Within MACE-MPA-0+D3(BJ) (machine-learned potential), ordered GaTe<sub>0.5</sub>Se<sub>0.5</sub> (P3m1) is found to have a frequency of the lowest Γ-point optical mode (negative values denote imaginary frequencies) of 23.40 1/cm.
Ti<sub>2</sub>PdZn (P4mm) was studied in PBE, where its frequency of the lowest Γ-point optical mode (negative values denote imaginary frequencies) equals 146.6 1/cm.
Within PET-OMat-S (machine-learned potential), ordered PtIn<sub>1.5</sub>Al<sub>0.5</sub> (Cmmm) is found to have a frequency of the lowest Γ-point optical mode (negative values denote imaginary frequencies) of 49.96 1/cm.
Co<sub>6</sub>Cu (R-3m) was studied in EAM (force field), where its frequency of the lowest Γ-point optical mode (negative values denote imaginary frequencies) equals 53.57 1/cm.